Computed values

According to r2SCAN, Na4CuPoO6 (C2/c, No. 15) has a magnetic moment of 0.00 Bohr magnetons per atom. According to r2SCAN+U, BaMgMoF7 (P21/c) has a magnetic moment of 0.00 Bohr magnetons per atom. At the r2SCAN level, TaMoCo4 (F-43m, No. 216) shows a magnetic moment of 1.27 Bohr magnetons per atom. At the r2SCAN level, Mg3VH7 (P63/mmc, No. 194) shows a magnetic moment of 0.18 Bohr magnetons per atom. According to r2SCAN, Fe9Co7 (Pm-3m, No. 221) has a magnetic moment of 2.41 Bohr magnetons per atom. At the r2SCAN level, Mn2Pd5Ge (Pbam, No. 55) shows a magnetic moment of 0.00 Bohr magnetons per atom. At the r2SCAN+rVV10 level, TlPuSe4 (P4/nbm, No. 125) shows a magnetic moment of 0.00 Bohr magnetons per atom. At the r2SCAN level, V2IrPd3 (Pmm2) shows a magnetic moment of 0.00 Bohr magnetons per atom. According to r2SCAN+U+rVV10, RbMnAuCl6 (C2, No. 5) has a magnetic moment of 0.56 Bohr magnetons per atom. At the r2SCAN level, PdRhO4 (Fdd2, No. 43) shows a magnetic moment of 0.17 Bohr magnetons per atom. According to r2SCAN, Ca6RuGa2 (P-62m, No. 189) has a magnetic moment of 0.03 Bohr magnetons per atom. According to r2SCAN, WCoNi (Imm2) has a magnetic moment of 0.00 Bohr magnetons per atom. According to r2SCAN+rVV10, FeNbS5 (P21/m, No. 11) has a magnetic moment of 0.00 Bohr magnetons per atom. According to r2SCAN+U, Ni2FeSnO6 (R3) has a magnetic moment of 0.20 Bohr magnetons per atom. According to r2SCAN+U, Bi2NiAlO6 (R3, No. 146) has a magnetic moment of 0.00 Bohr magnetons per atom. At the r2SCAN level, V12AlSn3 (Pmmm) shows a magnetic moment of 0.00 Bohr magnetons per atom. At the r2SCAN+U level, Cr(BF4)2 (C2/c, No. 15) shows a magnetic moment of 0.36 Bohr magnetons per atom. According to r2SCAN, RuCu2Zn8 (C2/m, No. 12) has a magnetic moment of 0.04 Bohr magnetons per atom. According to r2SCAN+rVV10, Li3Cr2PaTe6 (C2/m, No. 12) has a magnetic moment of 0.67 Bohr magnetons per atom. At the r2SCAN+U+rVV10 level, K4Cr3Cl10 (I4/mmm, No. 139) shows a magnetic moment of 0.71 Bohr magnetons per atom. According to r2SCAN, La5ZnIn4 (P4/mmm, No. 123) has a magnetic moment of 0.00 Bohr magnetons per atom. According to r2SCAN+U, PbMnPuO5 (C2/c, No. 15) has a magnetic moment of 0.88 Bohr magnetons per atom. According to r2SCAN, Cr2Ru2N (R-3m, No. 166) has a magnetic moment of 0.00 Bohr magnetons per atom. According to r2SCAN, Sc5Ni2Cu (I4/mcm, No. 140) has a magnetic moment of 0.08 Bohr magnetons per atom.